First-principles data

Calculations on the (111) surface plane of CoIrP [F-43m] (Ir-terminated, with P beneath) with r²SCAN yield a work function Φ of 5.1 eV.
Calculations on an aluminum atom occupying an yttrium lattice site (AlY) in cubic yttrium oxide [Ia-3] with PBE0 yield a (+1/+2) thermodynamic transition level above the valence band edge of 1.00 eV, a (0/+1) thermodynamic transition level above the valence band edge of 1.25 eV and a (-1/0) thermodynamic transition level above the valence band edge of 5.70 eV.